Computed values

compound & space group & system & method & remark & E$_{form}$ [eV atom⁻¹] & observed \\
\hline
Zr$_3$MoN$_4$ & P$\bar{6}$m2 & - & LAK & doubtful: it includes the strain energy of another functional's geometry & -1.30 & - \\
SrCaZr2O6 & Imm2 & - & LDA & - & -3.71 & - \\
TaHfSe$_4$ & P2/m & - & PBEsol & doubtful: it includes the strain energy of another functional's geometry & -1.06 & - \\
TiReSe$_4$ & P$\bar{6}$m2 & - & MACE-MPA-0 (machine-learned potential) & doubtful: it includes the strain energy of another functional's geometry & -0.53 & - \\
cristobalite-type BAsO$_4$ & - & - & SevenNet-0+D3(BJ) (machine-learned potential) & - & -1.72 & - \\
TiMoSSe3 & P3m1 & - & rev-vdW-DF2 & - & -0.91 & - \\
TiP-type ZrAs & - & - & revPBE & - & -1.15 & - \\
Mg$_2$CuZnO$_4$ & Amm2 & - & LDA & doubtful: it includes the strain energy of another functional's geometry & -1.93 & - \\
Pt$_2$PdCoSi$_4$ & Pm & - & WC & doubtful: it includes the strain energy of another functional's geometry & -0.67 & - \\
HfZrSi$_2$O$_8$ & C2/m & - & r²SCAN & - & -3.14 & - \\
Li$_3$MnB$_3$O$_7$ & P$\bar{1}$ & - & PBE+U & - & -2.62 & - \\
Ta3W2Pt5 & P4/mmm & - & MACE-MPA-0 (machine-learned potential) & - & -0.47 & - \\
TaMoSe$_4$ & - & two-dimensional crystal & MS2 & doubtful: it includes the strain energy of another functional's geometry & -0.73 & - \\
ZrTiMo2Si4 & Pmm2 & - & PBE & - & -0.34 & - \\
FeNbSe$_4$ & P2/m & - & r²SCAN & doubtful: it includes the strain energy of another functional's geometry & -0.51 & - \\
KLuHf$_2$O$_6$ & Pmm2 & - & PBEsol & - & -3.31 & - \\
Ni3PdGe4 & Pm & - & PBEsol & - & -0.39 & - \\
P$_2$Te & P4/nmm & - & SCAN & doubtful: it includes the strain energy of another functional's geometry & 0.24 & - \\
CdB$_4$Sn & Pmmm & - & r²SCAN & - & 0.59 & - \\
wurtzite CuI & - & - & r²SCAN+D3(BJ) & - & -0.34 & CuI (cubic, F-43m): formation enthalpy -68 kJ/mol (298 K) \\
L21 TaFe$_2$Al & - & - & MACE-MPA-0 (machine-learned potential) & - & -0.42 & - \\
Sn4SSeTe2 & Pm & - & PET-OMat-S (machine-learned potential) & doubtful: it includes the strain energy of another functional's geometry & -0.35 & - \\
AuGaAl & F-43m & - & optB86b-vdW & - & -0.32 & - \\
Fe$_6$CoPd & Amm2 & - & PBEsol & - & 0.05 & - \\